Relaxed structures from a DFT study of a recoiling P atom in InP (F-43m); bonded to 4 In, 144-atom cell at 0 K, 52° from pointing at a bonded neighbour, on a line that passes 1.9 Å from the In atom 4.5 Å ahead

They can include metastable forms, forms that only their symmetry keeps from distorting, and reference structures, such as a clean host or a free molecule. Many lattices were held, and may come from another functional. Learned potentials proposed many of the starting structures, and made any amorphous part.

A supercell after a recoil (72 In and 72 P atoms), relaxed in r2SCAN:
144
Lattice="11.8041 -8.8531 -8.8531 11.8041 -8.8531 8.8531 -11.8041 -8.8531 8.8531" pbc="T T T"
P 10.407 -10.331 -7.35
In 11.913 -11.782 -5.872
In 8.903 -8.847 -5.906
P 10.437 -13.203 -4.352
P 7.431 -10.33 -4.434
P 13.412 -10.305 -4.4
In 5.939 -8.841 -2.993
In 5.946 -14.733 -2.921
In 11.958 -14.679 -2.924
In 8.899 -11.773 -2.924
In 15.048 -11.628 -2.904
P 4.46 -16.219 -1.476
P 10.444 -16.174 -1.481
P 7.434 -13.269 -1.462
P 13.485 -13.165 -1.492
P 4.484 -10.322 -1.48
P 10.403 -10.324 -1.477
P 7.427 -7.4 -1.502
P 4.513 -4.404 -1.492
In 0.069 -17.716 0.019
In 11.891 -17.667 -0.002
In 17.787 -17.701 -0.001
In 2.987 -14.742 0.005
In 8.92 -14.75 -0.001
In 14.912 -14.665 0.018
In 5.93 -11.834 0.011
In 11.891 -11.809 -0.036
In 8.89 -8.886 -0.031
In 3.03 -8.83 0.003
In 0.087 -5.873 -0.023
In 5.963 -5.914 -0.036
In 3.001 -2.938 -0.046
In 0.17 -11.757 0.133
P 16.479 -13.079 1.276
P 13.384 -16.179 1.448
P -1.431 -13.262 1.445
P 1.54 -16.228 1.488
P 7.442 -16.233 1.465
P 19.262 -16.215 1.461
P 4.498 -13.336 1.517
P 10.414 -13.272 1.455
P 7.429 -10.364 1.453
P 13.354 -10.367 1.5
P 4.501 -7.36 1.48
P 1.542 -4.393 1.457
P 1.651 -10.295 1.587
P -1.335 -7.197 1.636
In 17.771 -14.661 2.844
In 8.882 -17.736 2.942
In 14.825 -17.678 2.932
In 11.876 -14.758 2.937
In 0.041 -14.74 2.93
In 8.907 -11.831 2.933
In 14.935 -11.849 2.895
In 5.955 -8.896 2.918
In 2.987 -5.881 2.929
In 3.055 -17.659 2.976
In 5.959 -14.847 3.019
In -2.875 -11.774 2.952
In 3.076 -11.837 3.013
In 0.093 -8.829 2.992
In -2.874 -5.789 3.058
P 7.337 -19.252 4.296
P 16.288 -22.118 4.432
P 13.337 -19.167 4.404
P -1.408 -16.236 4.418
P 10.366 -16.235 4.395
P 16.32 -16.177 4.362
P -4.353 -13.27 4.406
P 1.564 -13.327 4.434
P 7.443 -13.308 4.426
P 13.378 -13.271 4.38
P -1.38 -10.328 4.44
P 10.373 -10.349 4.414
P 7.433 -7.434 4.372
P 4.477 -4.41 4.383
P 4.525 -10.341 4.464
P 1.568 -7.355 4.455
P -4.348 -7.32 4.479
P 4.608 -16.405 4.567
In 8.644 -21.067 5.478
In 5.768 -6.106 5.784
In 11.865 -23.612 5.913
In 14.801 -20.637 5.9
In 0.062 -17.725 5.879
In 11.9 -17.638 5.861
In -2.909 -14.775 5.877
In 3.103 -14.804 5.859
In 8.86 -14.83 5.911
In 14.858 -14.728 5.874
In -5.802 -11.788 5.898
In 0.076 -11.847 5.897
In 6.007 -11.814 5.92
In 11.856 -11.841 5.864
In 2.967 -8.919 5.908
In 8.913 -8.856 5.898
In -2.839 -8.818 5.905
In 5.883 -18.208 6.189
P 7.281 -22.462 7.198
P 1.541 -16.214 7.334
P 10.366 -13.318 7.349
P 13.315 -22.096 7.384
P 7.367 -16.336 7.376
P 13.392 -16.187 7.363
P -1.429 -13.301 7.354
P 4.502 -13.282 7.37
P 1.502 -10.366 7.39
P -4.336 -10.295 7.365
P 7.47 -10.335 7.397
P 13.294 -10.346 7.357
P 4.397 -7.472 7.402
P 9.038 -20.046 7.645
P 10.702 -18.721 7.822
In 6.419 -20.402 8.497
In 8.905 -23.602 8.78
In 5.994 -14.752 8.817
In 0.044 -14.746 8.842
In -2.876 -11.795 8.829
In 3.032 -11.801 8.839
In -5.844 -8.84 8.834
In 8.95 -11.815 8.865
In 2.816 -17.492 9.065
In 8.877 -17.426 9.121
P -1.4 -16.295 10.269
P -4.351 -13.303 10.27
P 1.549 -13.282 10.299
P 7.448 -13.28 10.334
P -7.364 -10.301 10.267
P -1.408 -10.309 10.305
P 4.492 -10.323 10.323
P 4.531 -16.204 10.361
P 7.438 -19.056 10.462
In -2.903 -14.84 11.708
In -5.901 -11.834 11.663
In 0.047 -17.716 11.822
In 2.997 -14.728 11.821
In 0.076 -11.784 11.754
In 5.958 -11.801 11.792
In 5.944 -17.676 11.932
P -1.343 -13.406 13.118
P 4.463 -19.186 13.324
P 1.536 -16.232 13.277
In 2.98 -17.713 14.775
P -1.392 -16.252 16.223

A supercell after a recoil (72 In and 72 P atoms), relaxed in r2SCAN:
144
Lattice="11.8041 -8.8531 -8.8531 11.8041 -8.8531 8.8531 -11.8041 -8.8531 8.8531" pbc="T T T"
P 10.365 -10.32 -7.382
In 11.837 -11.792 -5.894
In 8.87 -8.835 -5.935
P 7.425 -10.327 -4.452
P 13.265 -10.29 -4.423
P 16.144 -13.053 -4.224
In 17.662 -14.684 -2.968
In 8.896 -11.788 -2.951
In 5.977 -8.795 -3.003
In 14.675 -11.415 -2.57
P 16.244 -16.205 -1.476
P 7.425 -13.288 -1.487
P 13.258 -13.268 -1.46
P 4.548 -10.307 -1.488
P 10.368 -10.302 -1.497
P 7.431 -7.343 -1.486
P 4.453 -4.42 -1.467
In 1.14 -11.843 -0.065
In 0.053 -17.698 0.015
In 11.868 -17.682 -0.016
In 8.874 -14.773 0.009
In 14.807 -14.67 -0.001
In 5.98 -11.828 0.027
In 11.774 -11.838 0.039
In 8.891 -8.848 -0.014
In 3.184 -8.718 0.016
In 0.101 -5.889 0.005
In 5.997 -5.833 0.006
In 2.986 -2.927 -0.001
In 3.241 -14.923 0.054
P 16.348 -13.05 1.247
P -1.688 -13.211 1.423
P 4.439 -19.163 1.482
P 10.429 -19.179 1.476
P 7.443 -16.268 1.504
P 19.11 -16.273 1.483
P 1.559 -16.211 1.476
P 13.345 -16.201 1.465
P 10.329 -13.327 1.524
P 7.426 -10.316 1.489
P 13.257 -10.338 1.467
P -1.369 -7.352 1.492
P 1.531 -4.399 1.494
P 4.58 -13.359 1.564
P 1.814 -10.202 1.611
P 4.544 -7.24 1.568
In 0.061 -14.642 2.839
In 17.686 -14.616 2.817
In 14.799 -17.686 2.948
In 14.806 -11.8 2.864
In -2.904 -5.898 2.946
In 5.862 -20.654 2.989
In 3.01 -17.688 3.031
In 8.942 -17.725 2.962
In 11.852 -14.796 2.99
In 8.879 -11.813 2.976
In -3.025 -11.704 2.999
In 0.055 -8.85 2.96
In 5.992 -8.813 2.977
In 5.982 -14.906 3.109
In 3.17 -11.843 3.062
In 3.007 -5.768 3.066
P -1.472 -16.118 4.308
P 10.427 -22.123 4.42
P 7.379 -19.157 4.363
P 16.29 -16.165 4.364
P -4.446 -13.257 4.412
P 1.558 -13.284 4.411
P 13.346 -13.27 4.395
P -1.407 -10.339 4.42
P 10.354 -10.313 4.434
P -4.387 -7.412 4.37
P 1.535 -7.37 4.428
P -1.445 -4.422 4.424
P 13.375 -19.215 4.453
P 10.429 -16.325 4.509
P 7.453 -13.318 4.47
P 4.564 -10.302 4.495
P 7.415 -7.317 4.47
P 4.56 -16.439 4.644
In 8.791 -20.709 5.75
In 15.061 -20.66 5.717
In -0.034 -17.618 5.815
In 3.012 -14.828 5.894
In 8.946 -14.788 5.925
In 14.799 -14.753 5.882
In -2.932 -14.712 5.866
In -5.905 -11.783 5.897
In 0.065 -11.822 5.903
In 11.867 -11.79 5.872
In -2.911 -8.859 5.883
In 3 -8.847 5.912
In 8.908 -8.814 5.922
In -5.818 -5.927 5.868
In 0.034 -5.899 5.895
In 11.875 -23.535 5.978
In 11.885 -17.834 6.026
In 6.001 -11.83 5.952
In 6.023 -18.08 6.279
P 13.838 -22.338 7.182
P 7.382 -22.124 7.335
P 1.465 -16.238 7.341
P -7.204 -7.496 7.341
P 10.385 -25.047 7.416
P 10.117 -19.239 7.443
P 13.367 -16.255 7.403
P 7.437 -16.222 7.386
P -1.429 -13.287 7.364
P 4.462 -13.297 7.362
P 10.43 -13.287 7.366
P -4.341 -10.378 7.361
P 1.523 -10.33 7.37
P 7.444 -10.312 7.399
P 13.315 -10.313 7.373
P -1.449 -7.379 7.369
P 10.626 -21.244 8.27
In 5.989 -20.255 8.437
In 2.874 -18.099 8.459
In 8.727 -23.691 8.829
In 0.03 -14.778 8.846
In 5.89 -14.821 8.844
In 2.987 -11.83 8.833
In 8.933 -11.818 8.824
In 5.877 -8.879 8.826
In -2.867 -11.806 8.872
In -5.783 -8.94 8.879
In 8.84 -17.602 8.972
P 4.341 -16.437 10.094
P 7.362 -19.135 10.326
P -1.454 -16.227 10.334
P 1.526 -13.312 10.303
P 7.446 -13.327 10.254
P 4.44 -10.354 10.325
P -4.376 -13.227 10.374
In 5.852 -17.675 11.743
In 3.001 -14.887 11.675
In 6.02 -11.814 11.711
In 0.038 -17.688 11.813
In -2.899 -14.74 11.819
In 0.098 -11.817 11.792
P 4.581 -13.384 13.099
P 4.436 -19.179 13.252
P 1.509 -16.207 13.292
In 2.984 -17.709 14.738
